Simulation summary

- RuMgLa2O6 (space group R-3), (0001) surface, a half-occupied layer of Mg termination above LaO3: DFT (r2SCAN) site-projected magnetic moment of the outermost Ru atoms 1.03 μ_B
- MnNb3S6 (space group P6322), (0001) surface, ending in half a plane of Mn over 3 S: DFT (r2SCAN) site-projected magnetic moment of the outermost Mn atoms 3.99 μ_B
- 6H-WCr2Ba3O9 (space group P6_3/mmc), (10-12) surface, Ba (out of BaO2) termination above a half-occupied layer of Ba, 2 O (out of BaO2), Cr, 2 O, O, Ba, Cr2W2O8, Ba, O, 2 O, Cr and BaO2: r²SCAN+U site-projected magnetic moment of the outermost Cr atoms 2.12 μ_B
- CrB (space group Cmcm), (001) surface, ending in CrB over CrB: DFT (r2SCAN) site-projected magnetic moment of the outermost Cr atoms 2.40 μ_B